| compound | functional | valence band lineup (BaCu2Se2 measured from BaTiO3) [eV] | conduction band lineup (BaCu2Se2 measured from BaTiO3) [eV] |
|---|---|---|---|
| BaCu2Se2(100)/tetragonal barium titanate (110) | r²SCAN+rVV10 with HSE06 band edges | 3.09 | 1.50 |